Computed values

a-GaZnO (Ga:Zn = 1:1), metal with a share of the trapped electrons at an O vacancy holding one H (charge -1; with two electrons trapped on metals)
functional: HSE06 ΔSCF on r2SCAN geometries
remark: not checked against measurements; a learned potential made the glass; some sites may ionize in a larger cell; some sites aren't minima in HSE06; some sites include a lasting rearrangement of the glass
site-to-site variation (1σ) in the Zn 2p core-level shift across the 23 sites where the atom in question is Zn: 0.37 eV

amorphous oxide with a metal composition of In:Ga:Zn = 3:1:1, nearest metal to an H on metal at an O vacancy holding one H (charge -1; with two electrons trapped on metals)
functional: LAK ΔSCF on r2SCAN geometries
remark: not checked against measurements; a learned potential made the glass; most sites may ionize in a larger cell; some sites aren't minima in HSE06; some sites include a lasting rearrangement of the glass; most sites are probably less stable than at charge +1
site-to-site variation (1σ) in the Zn 2p core-level shift across the 14 sites where the atom in question is Zn: 0.30 eV